Computed values

Compound	Space group	System	Functional	Result
AlP3Sc2	P-6m2	at 10 GPa	r2SCAN	average DOS within approximately ±0.2 eV of the Fermi level 0.160 states/eV per atom
LaLuO3	P3m1	-1.2% biaxial strain in the (0001) plane	PBE	out-of-plane strain ε_⊥ for the (0001) orientation 1.302 %